## baddeleyite-type hafnium dioxide, Ir substituting for Hf, μ_tot(q = -5) = 0 μB, μ_tot(q = -6) = 1 μB, q = -5 in a metastable atomic configuration
DD-r2SCAN results
remark: the same atoms are lower as another defect; an unsure charge correction; the carrier changes its orbital on the way; such barriers missed their lab check, and real ones can be far lower
classical activation energy for electron capture at charge -5, from the CC diagram: 0.18 eV
Marcus barrier for electron capture in charge state -5: 0.14 eV

## beta-trisilicon tetranitride, complex of P substituting for Si and H in an interstitial position, net spin moment: 1 μB for charge -1, 0 μB for charge -2
r2SCAN meta-GGA results
remark: it has rearranged away from the named sites; one charge is never the lowest (negative U); such barriers missed their lab check, and real ones can be far lower
classical activation energy for electron capture at charge -1, from the CC diagram: 0.02 eV
Marcus barrier for electron capture in charge state -1: 0.01 eV
Marcus barrier height for hole trapping at the defect with charge -2: 1.08 eV